Sn₄Ge₃Si₃ in Imm2 by revTPSS (remark: doubtful: it includes the strain energy of another functional's geometry) => energy of formation 0.1 eV per atom
Re₂NbTa in P2/m by rev-vdW-DF2 (remark: doubtful: it includes the strain energy of another functional's geometry) => energy of formation -0.2 eV per atom
ScBi2TiO6 in R3 by LAK (remark: doubtful: it includes the strain energy of another functional's geometry) => energy of formation -2.4 eV per atom
Cr₂Ti₃N₅ in C2/m by rVV10 (remark: doubtful: it includes the strain energy of another functional's geometry) => energy of formation -1.2 eV per atom